Computed values

When one Re atom adsorbed on bare NiSi(010) (Pnma, b < a and b < c) is calculated with rev-vdW-DF2 (remark: the same calculation in r2SCAN+rVV10 missed its lab check on metal adatoms; probably depends on the cell's size; the thin slab distorts; the surface is metastable, as it has a lower form), the E_ad, free-atom reference (negative for exothermic adsorption) is -7.052 eV.
When Cd-doped wurtzite ZnS with Cd on 4.17% of cation sites (fully relaxed, single Zn46Cd2S48 SQS) is calculated with HSE06 on r²SCAN+rVV10 geometries (remark: this method missed its lab check), the computed band gap (counting any defect levels) is 3.4 eV.
We ran ωB97X-D3(BJ) on the transition state of the gas-phase ligand exchange Sc(Me-amd)Cp2 + Si2H6 → ScHCp2 + CH3NC(CH3)N(CH3)SiH2SiH3 (singlet path, step 1 of 2; Me-amd: N,N'-dimethylacetamidinate) and found that its imaginary frequency ν‡ (absolute value) is 78 1/cm, its internuclear distance R(Sc–Si) of the additional bond between the two reactant fragments is 3.08 Å, its Mayer bond order (MBO) of the additional Sc–Si bond linking the reactants is 0.19 and its net charge of the first reactant fragment from Hirshfeld population analysis is 0.07 e.
When a Ti interstitial defect in tetragonal germanium oxide (at the global minimum of its migration energy profile) is calculated with DD-r²SCAN (remark: not checked against measurements), the relaxation volume in charge state +2 with the Fermi level at the valence band maximum is 26.1 Å^3 and the relaxation volume for q = +2, E_F at the CBM is 42.8 Å^3.